formula & symmetry & functional & remark & energy of mixing from KLi4NBr2 and KAg4NBr2 in the R-3m structure [meV/atom] \\
\hline
KLiAg$_{3}$NBr$_{2}$ & R3m & PET-OMat-S (machine-learned potential) & doubtful: the cell and its end members may not have kept one structure & 3.570 \\